First-principles data

Compound	Symmetry	Method	Volume [A^3/atom]
monoclinic SnSTe	P21/m	SCAN+rVV10	28.6